CaGe₂As₂ in #166 was studied in r2SCAN, where its magnetic moment per atom equals 0.00 μB/atom.

Within r2SCAN, LiBiS2 in Pnma is found to have a magnetic moment per atom of 0.00 μB/atom.

Within r²SCAN+rVV10, NaPbBiSe3 in Pm is found to have a magnetic moment per atom of 0.00 μB/atom.

α-cadmium sulfate was studied in r²SCAN+rVV10, where its magnetic moment per atom equals 0.00 μB/atom.

Within r2SCAN, SnSbSF₃ in #6 is found to have a magnetic moment per atom of 0.00 μB/atom.

LuAlF₆ in #201 was studied in r2SCAN, where its magnetic moment per atom equals 0.00 μB/atom.

Ba₂SnBi₂ in #44 was studied in PBE, where its magnetic moment per atom equals 0.00 μB/atom.

Within PBEsol, ScZrN₂ in #123 is found to have a magnetic moment per atom of 0.00 μB/atom.

PbGeTeO₆ in #149 was studied in r²SCAN+rVV10, where its magnetic moment per atom equals 0.00 μB/atom.

Within r2SCAN, YPtAs in #194 is found to have a magnetic moment per atom of 0.00 μB/atom.

CoNi₃P₁₂ in #148 was studied in r2SCAN, where its magnetic moment per atom equals 0.00 μB/atom.

Within PBEsol, KAu₂Si₂ in #139 is found to have a magnetic moment per atom of 0.00 μB/atom.

Y₂AlSi₃ in #191 was studied in PBEsol, where its magnetic moment per atom equals 0.00 μB/atom.

Within r2SCAN, La₂InSiH₃ in #38 is found to have a magnetic moment per atom of 0.00 μB/atom.

GaSi₂As in #122 was studied in r2SCAN, where its magnetic moment per atom equals 0.00 μB/atom.

PtPb in #194 was studied in r²SCAN+rVV10, where its magnetic moment per atom equals 0.00 μB/atom.

Within r2SCAN, Lu₂SiO₄(CN₂) in #62 is found to have a magnetic moment per atom of 0.00 μB/atom.

Li₃Cu₂Be in #164 was studied in r2SCAN, where its magnetic moment per atom equals 0.00 μB/atom.

K₂PtP in #63 was studied in r²SCAN+rVV10, where its magnetic moment per atom equals 0.12 μB/atom.

Hf₄CN₂S₂ in #164 was studied in PBEsol, where its magnetic moment per atom equals 0.00 μB/atom.

CeThPoO₆ in #44 was studied in PBEsol, where its magnetic moment per atom equals 0.00 μB/atom.

Within HSE06+D3, Zn₂SeBr₂ in #36 is found to have a magnetic moment per atom of 0.00 μB/atom.

Within r²SCAN+rVV10, Tl₂SrO₂ in #166 is found to have a magnetic moment per atom of 0.00 μB/atom.

Rb₂NbVO₆ in #11 was studied in r2SCAN, where its magnetic moment per atom equals 0.00 μB/atom.